Simulation summary

Compound  Case  Theory  Remark  Result
gaseous PdBr2⁻  doublet, anion of: palladium dibromide  ωB97X-D3(BJ)  -  Pd Hirshfeld charge 0.33 e; Hirshfeld (stockholder) charge of each Br atom -0.67 e; Hirshfeld spin population ρ_spin(Pd) 0.91; unpaired spin population on each bromine from Hirshfeld analysis 0.04
gaseous Pd(allyl)2⁻  doublet, anion of: bis(allyl)palladium  ωB97X-D3(BJ)  the ion is at best metastable  Pd Hirshfeld charge 0.44 e; Hirshfeld charge on each allyl ligand -0.72 e; Hirshfeld spin population ρ_spin(Pd) 0.35; lowest Hirshfeld spin population on one allyl ligand 0.25; highest Hirshfeld spin population on one allyl ligand 0.4
gaseous PdCl⁻  singlet, anion of: palladium monochloride  ωB97X-D3(BJ)  -  Pd Hirshfeld charge -0.26 e; Cl Hirshfeld charge -0.74 e
gaseous PdCp⁺  triplet, cation of: (cyclopentadienyl)palladium  ωB97X-D3(BJ)  -  Pd Hirshfeld charge 0.76 e; Cp ligand charge (Hirshfeld) 0.24 e; Hirshfeld spin population ρ_spin(Pd) 0.96; Hirshfeld spin population ρs(Cp) 1.04
gaseous Pd(OH)2  name: dihydroxopalladium  ωB97X-D3(BJ)  -  Pd Hirshfeld charge 0.66 e; Hirshfeld charge per hydroxo ligand -0.33 e; Hirshfeld spin population ρ_spin(Pd) 1.41; Hirshfeld spin population per hydroxo ligand 0.29
gaseous Pd(PF3)3  name: tris(trifluorophosphine)palladium  ωB97X-D3(BJ)  -  Pd Hirshfeld charge 0.25 e; Hirshfeld charge on each trifluorophosphine ligand -0.08 e
gaseous PdO(OH)⁺  triplet, cation of: hydroxooxopalladium  ωB97X-D3(BJ)  -  Pd Hirshfeld charge 0.85 e; q_Hirshfeld(terminal O on central Pd) -0.02 e; Hirshfeld (stockholder) charge of coordinated OH 0.16 e; Hirshfeld spin population ρ_spin(Pd) 1.27; integrated spin density on the monoatomic O ligand of the central Pd (Hirshfeld partitioning) 1.57; sum of Hirshfeld spin populations on O and H of the hydroxo ligand -0.84
gaseous PdCp(allyl)  name: (allyl)(cyclopentadienyl)palladium  ωB97X-D3(BJ)  -  Pd Hirshfeld charge 0.60 e; Cp ligand charge (Hirshfeld) -0.39 e; Hirshfeld charge of the allyl group -0.22 e
gaseous PdCl2(PMe3)⁺  doublet, cation of: dichloro(trimethylphosphine)palladium  ωB97X-D3(BJ)  -  Pd Hirshfeld charge 0.69 e; algebraically smallest Hirshfeld charge of an individual chlorine atom -0.19 e; most positive chlorine Hirshfeld atomic charge -0.18 e; Hirshfeld charge on the trimethylphosphine ligand 0.67 e; Hirshfeld spin population ρ_spin(Pd) 0.54; minimum stockholder (Hirshfeld) spin population at an individual Cl atom 0.21
gaseous Pd(PF3)2⁻  doublet, anion of: bis(trifluorophosphine)palladium  ωB97X-D3(BJ)  -  Pd Hirshfeld charge 0.01 e; Hirshfeld charge on each trifluorophosphine ligand -0.51 e; Hirshfeld spin population ρ_spin(Pd) 0.29; Hirshfeld spin population on each trifluorophosphine ligand 0.35
gaseous Pd(CO)2⁺  doublet, cation of: dicarbonylpalladium  ωB97X-D3(BJ)  -  Pd Hirshfeld charge 0.67 e; net Hirshfeld charge of each carbonyl (CO) ligand 0.16 e; Hirshfeld spin population ρ_spin(Pd) 0.90; Hirshfeld spin population ρs of each carbonyl 0.05
gaseous PdO2  name: palladium dioxide  ωB97X-D3(BJ)  a ground state's spin is unsure  Pd Hirshfeld charge 0.70 e; algebraically smallest Hirshfeld charge of an individual oxygen atom -0.40 e; most positive oxygen Hirshfeld atomic charge -0.30 e; Hirshfeld spin population ρ_spin(Pd) 1.40; minimum stockholder (Hirshfeld) spin population at an individual O atom -0.64; maximum Hirshfeld spin population on a single O atom 1.23
gaseous PdOBr⁻  triplet, anion of: bromooxopalladium  ωB97X-D3(BJ)  -  Pd Hirshfeld charge 0.20 e; O Hirshfeld charge -0.53 e; Br Hirshfeld charge -0.66 e; Hirshfeld spin population ρ_spin(Pd) 0.91; Hirshfeld spin population ρ_spin(O) 1.01; Hirshfeld spin population ρ_spin(Br) 0.08
gaseous PdCpF⁺  doublet, cation of: (cyclopentadienyl)fluoropalladium  ωB97X-D3(BJ)  -  Pd Hirshfeld charge 0.91 e; Cp ligand charge (Hirshfeld) 0.46 e; F Hirshfeld charge -0.36 e; Hirshfeld spin population ρ_spin(Pd) 0.47; Hirshfeld spin population ρs(Cp) 0.45; Hirshfeld spin population ρ_spin(F) 0.07
gaseous Pd(OH)  name: hydroxopalladium  ωB97X-D3(BJ)  -  Pd Hirshfeld charge 0.41 e; Hirshfeld (stockholder) charge of coordinated OH -0.41 e; Hirshfeld spin population ρ_spin(Pd) 0.84; sum of Hirshfeld spin populations on O and H of the hydroxo ligand 0.16
gaseous Pd(OAc)⁻  singlet, rearranged, anion of: (acetato)palladium  ωB97X-D3(BJ)  -  Pd Hirshfeld charge -0.10 e